Simulation summary

| Crystal | Case | Functional | Remark | Vertical level above valence band of GaAs (charge +1 to 0) [eV] | Relaxation energy after the vertical transition (charge +1 to 0) [eV] | Vertical level above valence band of GaAs (charge 0 to +1) [eV] | Relaxation energy after the vertical transition (charge 0 to +1) [eV] | Mass-weighted displacement ΔQ between the charge states (+1/0) [amu^½ Å] |
|---|---|---|---|---|---|---|---|---|
| As vacancy in the interface region of Al$_2$O$_3$ on As-terminated GaAs(001) | 3.6 Å into the GaAs from interface 1, the upper As-terminated (001) face of GaAs against Al2O3, at a site bonded to 4 Ga | HSE06 hybrid DFT | one site in one model; a metastable level; includes a wider rearrangement of the stack; the defect moves or rebonds away from this site; this method missed its lab check; includes rebonding | 1.22 | 0.48 | 0.23 | 0.52 | 7.3 |